DFT results

1. aminated monoclinic HfO2(001), with 3.8 bridging NH2 and 3.8 bridging OH per nm², reaction O-H* + Hf(NMe2)4 → O-Hf(NMe2)3* + HNMe2 (Hf(NMe2)4 = tetrakis(dimethylamido)hafnium), 1.06 nm² cell: r2SCAN+rVV10 (remark: not checked against measurements; the slab has a lower form) adsorbed-product state energy with respect to the isolated reactants -1.47 eV, ΔE<sub>rxn</sub> (separated reactants → separated products) -1.20 eV, ΔE, separated reactants → separated products, annealed surface -2.01 eV, ΔE<sub>des</sub> (gaseous product) 0.28 eV
2. Mo(110) + (2×1)-O(3-fold hollow) at θ = 1/2, reaction Hf(NEtMe)4 → C12H31HfN4* + H* (by C-H scission, on the surface's metal atoms; Hf(NEtMe)4 = tetrakis(ethylmethylamido)hafnium), surface cell area 1.12 nm²: r2SCAN+rVV10 (remark: not checked against measurements; other bonds change too) adsorbed-product state energy with respect to the isolated reactants -2.83 eV